Calculated properties

| compound | symmetry | case | method | remark | result |
|---|---|---|---|---|---|
| ZrSi$_{2}$ | Cmcm | (100) surface plane, C49 phase with c < a < b, 16.6 Å-thick slab relaxed in a 1×1 cell, cleaved so that one atomic plane's atoms go partly to each side, 1 Zr and 1 Si per cell on top of one surface and 1 Zr and 3 Si per cell on the other, surface with 1 Zr and 1 Si per cell on top, Si atom at a depth of 1.66 Å from the outermost atom | r2SCAN | r2SCAN probably overstates the clean faces' magnetism | outward displacement from the ideal bulk position 0.14 Å; in-plane displacement from the bulk position 0.51 Å; Bader charge -1.09 e; minimum Si-Si distance 2.394 Å; site-resolved magnetic moment 0.00 μB |
| a-InZnO (In:Zn = 1:1) | - | In atom (with a share of the trapped electrons; neighbours O at 2.12, 2.23, 2.36 and 2.39 Å; nearest metal Zn at 2.63 Å; 1.79 Å from the defect) at an O vacancy with one H 4.1 Å away (charge -1; as H on metal; the missing O was bonded to 2 In and 2 Zn; the metals nearest to the vacant site are Zn at 1.6 Å, In at 1.8 Å, In at 2.5 Å, In at 3.1 Å and Zn at 3.3 Å) | HSE06 on r²SCAN geometries | such values missed their lab check, which had only other elements; a learned potential made the glass; metals trap two of the electrons, and in HSE06 such forms are almost never as stable as charge +1 | ¹¹⁵In quadrupole coupling C_Q (eQV_zz/h) -340 MHz; η$_{Q}$ 0.53 |
| reaction MoH2(cyclo[CCHCHCHCH])(Cp)* → MoH2(Cp)* + cyclo[CCHCHCHCH]* on Mo/N-terminated β-Mo2N(001) | - | - | optB88-vdW//rev-vdW-DF2 | this method puts whole depositions too far uphill; an adsorbate's ring lies on the surface, and has nearly left its metal | reaction energy E$_{rxn}$, non-interacting separate adsorbates -0.31 eV |
| gaseous Se(NEtMe)(OH) | - | name: (ethylmethylamido)(hydroxo)selenium | binary-encounter-Bethe (BEB) theory on G0W0 levels//ωB97X-D3(BJ) | not checked against measurements | incident electron energy at maximum ionization cross section 73 eV |
| Si | - | complex formed by a substitutional Sb impurity and interstitial C, minimum-energy configuration at every charge state | DD-r²SCAN | - | algebraically smallest eigenvalue of P$_{ij}$, the elastic dipole tensor, in the -1 charge state with E$_{F}$ at the valence-band edge (positive if the crystal expands) 1.3 eV; intermediate principal value of the elastic dipole tensor (positive = expansive) for charge state -1, Fermi level at the VBM 7.7 eV; largest elastic dipole eigenvalue at charge -1, Fermi energy at the valence-band maximum (positive if the lattice expands) 21.5 eV |
| bare a-Al$_{2}$O$_{3}$ surface | - | surface Al atom (bonded to 3 O, and to Cl of the adsorbate; 0.2 Å below the adsorbate-free surface's top heavy atom) beside intact adsorbed BCl3, adsorbed at an areal density of 0.90/nm² | r²SCAN on r²SCAN+rVV10 geometries | one small patch, and a learned potential made the glass; at best metastable, as a reacted form is lower; a bond of the surface opens | atoms-in-molecules (AIM) charge on Al in the ground state 2.46 e; Bader charge on core-ionised Al, counting the hole's positive charge 2.85 e |
| the reaction cyclo[C(CHO)CHCHCHCH]* → cyclo[C(CO)CHCHCHCH]* + H* on Ir(100) | - | - | optB88-vdW//rev-vdW-DF2 | not checked against measurements | reaction energy E$_{rxn}$, non-interacting separate adsorbates -0.16 eV |
| single layer of NbOI$_{2}$-type NbOI$_{2}$ | - | +4% uniaxial strain along the halogen-bridged axis, other axis clamped, relaxed from a polar start | LDA | not checked against measurements; it has no polar well | valence band edge referenced to the upper vacuum level -5.346 eV; conduction band minimum relative to the top vacuum level -4.861 eV |